[HSE06] cesium cerium chloride Cs₂CeCl₆ in P3̄m1: calculated minimum vertical gap between the valence and conduction bands = 3.21 eV
[HSE06] lead gallium bromide PbGaBr₃ in R3c: calculated minimum vertical gap between the valence and conduction bands = 3.05 eV
[HSE06] cesium aluminum fluoride Cs₃AlF₆ in Fm3̄m: calculated minimum vertical gap between the valence and conduction bands = 8.43 eV, crystallographic density Dx = 4.41 g cm⁻³, decomposition energy (negative if stable) = 6 meV/atom
[HSE06] magnesium mercury bromide MgHgBr₂ in R3̄m: calculated minimum vertical gap between the valence and conduction bands = 3.29 eV
[r²SCAN] tetragonal LiYO₂: calculated minimum vertical gap between the valence and conduction bands = 5.03 eV
[HSE06] TbOCl in R-3m (remark: 4f levels left out): calculated minimum vertical gap between the valence and conduction bands = 6.20 eV
[HSE06] NbI₅Cl₆ in P1̄: calculated minimum vertical gap between the valence and conduction bands = 2.03 eV
[HSE06] orthorhombic Ca₃AsN: calculated minimum vertical gap between the valence and conduction bands = 1.70 eV, crystallographic density Dx = 3.24 g cm⁻³, decomposition energy (negative if stable) = -135 meV/atom